Computed values

- TiN [#221]: vdW-DF-C09 density of states within about 0.4 eV of the Fermi level 0.819 states/eV per atom
- CaSiN<sub>2</sub> [#122], Ge<sub>Si</sub> defect, 1 in 16: OFR2 (remark: doubtful: it includes the strain energy of another functional's geometry) substitution energy 2.3 eV
- La<sub>3</sub>MgO [#221], Mg<sub>La</sub><sup>×</sup> defect, 40-atom cell: r2SCAN meta-GGA density of states within about 0.4 eV of the Fermi level 0.816 states/eV per atom
- Zn<sub>4</sub>CoZr [#51], Zn<sub>Co</sub><sup>×</sup> defect, 24-atom cell, from the pure elements: MS-PBEl (remark: doubtful: it includes the strain energy of another functional's geometry) defect formation energy 0.3 eV
- monoclinic NbInO<sub>4</sub>: PBEsol+DMFT largest lasting moment of a d shell in the paramagnet 0.000 μB, largest instantaneous moment of a d shell 1.355 μB
- Au<sub>2</sub>Pd<sub>5</sub>V [#139], Pd<sub>V</sub><sup>×</sup> defect, 32-atom cell, from the pure elements: r²SCAN+D3(BJ) (remark: doubtful: it includes the strain energy of another functional's geometry) defect formation energy 0.7 eV
- CrPS3Te [C2/m], sheet, 1 layer: HSE06 hybrid DFT ionization potential 6.6 eV
- RuIr2NiAl4 [P4mm], (110) surface, 6.3 Å film: r2SCAN meta-GGA work function 5.0 eV
- Pt<sub>3</sub>TaMg<sub>2</sub> [#123]: r2SCAN meta-GGA density of states within about 0.2 eV of the Fermi level 0.398 states/eV per atom
- D019 AlTi<sub>3</sub>, Al<sub>Ti</sub><sup>×</sup> defect, 24-atom cell, Al-rich: DFT-LDA (remark: doubtful: it includes the strain energy of another functional's geometry) defect formation energy -0.5 eV
- CdAt2 [R-3m], sheet, 4 layers: r²SCAN+rVV10 mean electron mass 0.15 electron masses
- CoLa<sub>3</sub> [#62], (001) slab, 16.2 Å film: vdW-DF2 (remark: doubtful: it includes the strain energy of another functional's geometry) surface energy 0.7 J/m²
- Pt<sub>3</sub>Rh [#221], (111) slab, 9.0 Å film: DFT-LDA (remark: doubtful: it includes the strain energy of another functional's geometry) surface energy 2.2 J/m²
- InCu<sub>2</sub>Lu<sub>2</sub> [#127], (100) slab, 3.6 Å film: HSE06 hybrid DFT work function 3.2 eV
- V<sub>2</sub>Sr<sub>2</sub>O<sub>7</sub>, (110) slab, about 12 Å thick (on the ordered crystal's own axes), with Se for the outermost O: HISS ionization potential 7.3 eV
- Ag<sub>4</sub>ScY [#123]: GGA-PBEsol (remark: without LO-TO splitting) top optical phonon 221 cm⁻¹
- Fe6Ga4Si3Ge5 [Amm2]: SevenNet-0 (machine-learned potential) energy of formation -0.2 eV per atom
- Sn<sub>2</sub>ZnMg<sub>3</sub>O<sub>8</sub> [#44], V<sub>Mg</sub><sup>×</sup> defect (6-fold site), 28-atom cell, from the pure elements: r²SCAN+D3(BJ)-ATM defect formation energy 9.1 eV
- Ge3Si2 [I-4m2], Al substituting for Si (site 1 of 2), 1 in 20: r2SCAN meta-GGA lattice constant a 3.946 Å, lattice constant c 27.88 Å, mean distance from the doped site to its 4 nearest neighbours 2.450 Å, change in volume per atom 0.465 %
- CrZn4 [I4/m]: GGA-PBEsol volume 14 Å³ per atom
- Cu<sub>4</sub>Ag<sub>3</sub> [#139], (100) slab, 7.1 Å film: r2SCAN meta-GGA work function 4.2 eV
- Y<sub>3</sub>PSb<sub>2</sub> [#69]: CHGNet 0.3.0 (machine-learned potential) volume 28 Å³ per atom
- Ti3W2Zn, (110) film, about 9 Å thick: GGA-PBEsol density of states within about 0.2 eV of the Fermi level 1.306 states/eV per atom
- In<sub>2</sub>La<sub>6</sub>O [#225], V<sub>In</sub><sup>×</sup> defect, 36-atom cell: HSEsol density of states within about 0.4 eV of the Fermi level 0.789 states/eV per atom
- AlZnIr<sub>2</sub> [#123]: r2SCAN meta-GGA lattice constant a 2.991 Å, lattice constant c 6.007 Å, density 14.73 g/cm³, mean distance to the nearest neighbour 2.585 Å, mean distance from Al to its 8 nearest neighbours 2.577 Å
- Ba2SrCaS4 [P2/m], Se substituting for S (next to 3 Ba, 2 Ca and 1 Sr), 12.5% Se: HSE06 hybrid DFT calculated widest gap near the Fermi level 3.058 eV, calculated gap between filled and empty levels 3.058 eV
- SrCaNF [R3m], (11-20) surface, 5.4 Å film: PET-MAD-S 1.6 (machine-learned potential) surface energy 1.2 J/m²
- Bi<sub>2</sub>Pd<sub>9</sub>Hf [#123], N<sub>i</sub><sup>×</sup> defect, 24-atom cell: HSE12s density of states within about 0.4 eV of the Fermi level 0.347 states/eV per atom
- Sr<sub>2</sub>GeAsSb [#2], (010) slab, 14.0 Å film: r2SCAN meta-GGA surface energy 0.3 J/m²
- NbZr<sub>5</sub>CN<sub>5</sub> [#123], Nb<sub>Zr</sub><sup>×</sup> defect (next to 1 C and 5 N), 48-atom cell: GGA-PBEsol density of states within about 0.4 eV of the Fermi level 0.308 states/eV per atom
- Pb<sub>8</sub>Te [#139], (001) slab, 7.5 Å film: r²SCAN+SOC (remark: doubtful: it includes the strain energy of another functional's geometry) surface energy 0.3 J/m²
- ordered PtSe<sub>1.2</sub>Te<sub>0.8</sub> [#164], Ga<sub>Pt</sub> defect (next to 3 Se and 3 Te), 1 in 20: vdW-DF2 (remark: doubtful: it includes the strain energy of another functional's geometry) substitution energy -0.2 eV